Task: estimate the scalar-relativistic r²SCAN result for the isolated neutral He–Os diatomic system (lowest electronic state found, spin-unrestricted).
Answer: ⟨S²⟩(R = 0.35 Å) 1.00, ⟨S²⟩(R = 0.4 Å) 1.00, ⟨S²⟩(R = 0.45 Å) 1.00, ⟨S²⟩(R = 0.5 Å) 1.00, ⟨S²⟩(R = 0.6 Å) 1.00 and ⟨S²⟩(R = 0.7 Å) 1.00

Task: estimate the r2SCAN result for monoclinic Ga2O3 (β phase, C2/m) with a substitutional Mo density of 6.3×10²⁰/cm³ (1.67% of the Ga lattice sites) (periodic array of neutral dopants, site beside 6 O, at the undoped r2SCAN lattice, site symmetry m) (remark: not checked against measurements).
Answer: mean nearest-neighbour distance of molybdenum 2.100 Å, smallest first-neighbour distance around molybdenum 2.069 Å, length of the longest bond between molybdenum and its nearest neighbours 2.139 Å, displacement of the Mo atom from its ideal lattice site 0.03 Å, mag. moment/dopant 3 μB and average nearest-neighbor distance of the replaced atom in the undoped crystal 1.998 Å

Task: estimate the ωB97M-V/SMD//B3LYP-D4 result for INT2 for Hf–O bond cleavage in Hf(OH)3-OHf(OH)3 (HfO2 cluster model) by aqueous HF2⁻ (3 further explicit waters, etchant at 1 mol/L, a path on which the metal first binds the new group; at this point: with the bond whole and a new group other than water on the metal).
Answer: Wiberg index of the scissile Hf–O bond to the leaving group 0.47, IAO net charge q(Hf) of the central atom 1.77 e, IAO charge q(O) of the leaving atom -0.82 e and Hf–F Wiberg index for the newly created bond 0.66

Q: What does harmonic transition-state theory on r²SCAN+rVV10//rev-vdW-DF2 give for CH3CH2OH* dissociation to CH3CH2O* and H* on the PhEt-covered Ru(0001) surface (1.3 PhEt/nm²) (1.59 nm² cell, PhEt: ethylbenzene) (remark: the same calculation in rev-vdW-DF2 missed its lab check on clean surfaces' barriers; any barrier to entering the layer is left out)?
A: The base-10 logarithm of the reaction probability per incident gas molecule at 300 °C, if not blocked by the layer is -1.0.

Q: What does r2SCAN give for an O atom (bonded to 1 Ga and 2 Zn; 3.42 Å from the defect) at interstitial H (charge +1; as a hydroxyl; nearest metals Zn at 2.3 Å, Ga at 2.4 Å, In at 2.5 Å, In at 2.8 Å and Zn at 3.0 Å) in amorphous InGaZnO4 (cooled at 3 K/ps) (remark: such values missed their lab check; a learned potential made the glass; includes a lasting rearrangement of the glass)?
A: The ¹⁷O quadrupole coupling C_Q (eQV_zz/h) is 3.35 MHz and the asymmetry ηQ of the quadrupole coupling tensor is 0.41.

Q: What does r²SCAN + Boltzmann transport with a constant mean free path give for YRuB2 in Pnma, #62 (r2SCAN structure, axes b < a < c) (remark: not checked against measurements)?
A: The transverse Lorentz-force magnetoresistance Δρ/ρ (mean over three axes, B × MFP = 100 T nm) is 2.1 %, the transverse Lorentz-force magnetoresistance Δρ/ρ (mean over three axes, B × MFP = 1000 T nm) is 65 %, the orbital contribution to the longitudinal magnetoresistance at Bλ = 100 T nm, averaged over x, y and z is 1.1 % and the orbital contribution to the longitudinal magnetoresistance at Bλ = 1000 T nm, averaged over x, y and z is 20 %.

Task: estimate the PBEsol result for migration of the P_As–V_As pair in CuAu-I ordered In0.5Ga0.5As in P-4m2, #115 (an ordered alloy, path: the lowest for long-range travel within one plane, charge +1) (remark: not checked against measurements).
Answer: migration barrier 2.18 eV

Task: estimate the HSE06 on r²SCAN geometries result for an O atom (bonded to 2 In and 1 Ga; 3.04 Å from the defect) at an O vacancy holding two H (charge +2; as one H on metal and a hydroxyl; the missing O was bonded to 4 In; nearest metals In at 2.0 Å, In at 2.2 Å, In at 2.3 Å, In at 2.5 Å and Ga at 3.5 Å) in amorphous phase of In-Ga-Zn-O with 3:1:2 cation stoichiometry (remark: such values missed their lab check; a learned potential made the glass; includes a lasting rearrangement of the glass).
Answer: ¹⁷O quadrupole coupling C_Q (eQV_zz/h) 4.69 MHz